Simulation summary

r2SCAN ΔSCF on r2SCAN+rVV10 geometries predicts that an F atom (in BF2; bonded to B) of reacted BF3 (split into BF2 (on Hf and O) and F (on Hf)) on clean monoclinic HfO2(001) surface (surface concentration Γ = 0.95 nm⁻²) (remark: not checked against measurements; the surface is metastable, as it has a lower form; other products may be lower) has a F 1s BE shift (reference: F attached to B in BF3 vapor) of -3.54 eV, an initial-state contribution to the fluorine 1s chemical shift from fluorine bonded to boron in BF3 vapour of -1.84 eV and a F 1s BE shift due to final-state effects, referenced to F bound to B in BF3 vapor of -1.70 eV.